DFT results

r2SCAN+U gives Ba6Y2Fe4O15 (P2/c) a volume of 16.5 Å³ per atom. r2SCAN+rVV10 gives KPu2Br6 (P-31m) a volume of 37.3 Å³ per atom. r2SCAN+rVV10 gives FrPrSe4 (P4/nbm) a volume of 31.5 Å³ per atom. r2SCAN+rVV10 predicts that ZrNbSe4 (P2/m) has a volume of 23.6 Å³ per atom. r2SCAN+rVV10 gives K2CrHf2Se6 (C2/m) a volume of 26.8 Å³ per atom. r²SCAN predicts that V12Au3Al (Pmmm) has a volume of 14.4 Å³ per atom. r²SCAN gives CaYRh4 (F-43m) a volume of 17.6 Å³ per atom. r²SCAN predicts that DyZn2 (Imma) has a volume of 19.5 Å³ per atom.